First-principles data

Crystal, Symmetry, System, Theory, Result, lab value
VCrCl6, -, "sheet, +3% in-plane biaxial strain", HSE06, magnetic moment per atom 0.62 Bohr magnetons per atom, -
Co2NiSi6, "P-3m1, No. 164", -3.6% equibiaxial strain in (0001), SevenNet-0 (machine-learned potential), strain-induced change in total energy 13.06 meV atom⁻¹; mean biaxial stress (tension positive) -4.466 GPa, -
rock-salt strontium sulfide, "Fm-3m, No. 225", -, r2SCAN, ΔEf -2.47 eV atom⁻¹, formation enthalpy = -113.1 kcal/mol (298 K)
α-tin, "Fd-3m, No. 227", -, PET-OMAD-S (machine-learned potential), G_VRH 18.46 GPa; VRH Young's modulus 48.26 GPa; elastic tensor component C11 57.73 GPa; elastic tensor component C12 33.78 GPa; elastic tensor component C44 24.67 GPa; polycrystalline Poisson's ratio ν (Hill average) 0.307, "C11 = 69 GPa (semiconducting form), C12 = 29 GPa (diamond), C44 = 36.2 GPa (gray tin); Sn (tetragonal, I41/amd): Poisson's ratio = 0.33 (298 K); Sn (β, I41/amd): shear modulus = 18.4 GPa (293 K), Young's modulus = 49.9 GPa (293 K)"